Calculated properties

Fe5Co3 intermetallic (space group No. 139) by PBEsol → elastic constant C13 172.1 GPa, elastic constant C33 320.6 GPa, elastic constant C44 148.0 GPa, largest spin moment on one atom 2.708 μB, Poisson's ratio (Hill average) 0.283, longitudinal speed of sound in a polycrystal 6.591 km/s
Sc4CoCu3 intermetallic (space group No. 123) by PBEsol → elastic constant C13 80.56 GPa, elastic constant C33 149.4 GPa, elastic constant C44 50.35 GPa, largest spin moment on one atom 0.524 μB, Poisson's ratio (Hill average) 0.312, longitudinal speed of sound in a polycrystal 5.421 km/s
LaH2Br (space group R-3m) by PBEsol+D3(BJ) → elastic constant C13 15.20 GPa, elastic constant C33 59.73 GPa, elastic constant C44 17.01 GPa, Poisson's ratio (Hill average) 0.239
Li2MgCdP2 (space group P-4m2) by r²SCAN → elastic constant C13 29.99 GPa, elastic constant C33 112.8 GPa, elastic constant C44 43.65 GPa, Poisson's ratio (Hill average) 0.203, longitudinal speed of sound in a polycrystal 6.011 km/s, transverse speed of sound in a polycrystal 3.671 km/s
Co4CuIn3 intermetallic (space group No. 123) by r²SCAN → elastic constant C13 100.3 GPa, elastic constant C33 175.6 GPa, elastic constant C44 76.91 GPa, largest spin moment on one atom 1.772 μB, Poisson's ratio (Hill average) 0.306, longitudinal speed of sound in a polycrystal 4.630 km/s
cesium iridium sulfide CsIrS2 (space group No. 194) by PBEsol → elastic constant C13 42.62 GPa, elastic constant C33 98.30 GPa, elastic constant C44 37.85 GPa, Poisson's ratio (Hill average) 0.260, longitudinal speed of sound in a polycrystal 4.268 km/s, transverse speed of sound in a polycrystal 2.429 km/s
CoNi2In3 intermetallic (space group No. 123) by r²SCAN → elastic constant C13 101.9 GPa, elastic constant C33 179.1 GPa, elastic constant C44 72.47 GPa, largest spin moment on one atom 1.307 μB, Poisson's ratio (Hill average) 0.320, longitudinal speed of sound in a polycrystal 4.539 km/s
scandium selenide ScSe (space group No. 194) by r²SCAN+rVV10 → elastic constant C13 73.84 GPa, elastic constant C33 161.3 GPa, elastic constant C44 77.85 GPa, Poisson's ratio (Hill average) 0.250, longitudinal speed of sound in a polycrystal 5.675 km/s, transverse speed of sound in a polycrystal 3.278 km/s
MnFePt4Ga2 intermetallic (space group No. 123) by LDA → elastic constant C13 182.2 GPa, elastic constant C33 316.4 GPa, elastic constant C44 78.75 GPa, largest spin moment on one atom 3.540 μB, magnetocrystalline anisotropy (positive for an easy axis) -0.975 meV/atom, magnetocrystalline anisotropy per volume (positive for an easy axis) -11.39 MJ/m³
ZrMn6GaSn5 intermetallic (space group No. 187), on the lattice of ZrMn6GaPb5 by PBEsol → elastic constant C13 26.91 GPa, elastic constant C33 187.4 GPa, elastic constant C44 49.16 GPa, largest spin moment on one atom 2.433 μB, Poisson's ratio (Hill average) 0.203, longitudinal speed of sound in a polycrystal 4.676 km/s
BaCu2Al intermetallic (space group No. 166) by PBEsol → elastic constant C13 20.28 GPa, elastic constant C33 82.90 GPa, elastic constant C44 9.14 GPa, Poisson's ratio (Hill average) 0.314
potassium vanadium selenide KVSe2 (space group No. 194) by LDA → elastic constant C13 32.68 GPa, elastic constant C33 151.7 GPa, elastic constant C44 44.38 GPa, Poisson's ratio (Hill average) 0.232, longitudinal speed of sound in a polycrystal 4.958 km/s, transverse speed of sound in a polycrystal 2.930 km/s
Li2TeI6 (space group No. 148) by r²SCAN+D3(BJ) → elastic constant C13 5.95 GPa, elastic constant C33 19.99 GPa, elastic constant C44 5.70 GPa, Poisson's ratio (Hill average) 0.244
Co2IrNi3Ga2 intermetallic (space group No. 115) by LDA → elastic constant C13 211.0 GPa, elastic constant C33 303.5 GPa, elastic constant C44 129.8 GPa, largest spin moment on one atom 1.345 μB, magnetocrystalline anisotropy (positive for an easy axis) -0.067 meV/atom, magnetocrystalline anisotropy per volume (positive for an easy axis) -0.954 MJ/m³
ZrCdAl2 intermetallic (space group No. 123) by vdW-DF2 → elastic constant C13 44.64 GPa, elastic constant C33 149.9 GPa, elastic constant C44 46.46 GPa, Poisson's ratio (Hill average) 0.241, longitudinal speed of sound in a polycrystal 5.210 km/s, transverse speed of sound in a polycrystal 3.042 km/s
VS2H (space group No. 160) by HSE06+D3(BJ) → elastic constant C13 15.83 GPa, elastic constant C33 70.33 GPa, elastic constant C44 25.27 GPa, Poisson's ratio (Hill average) 0.222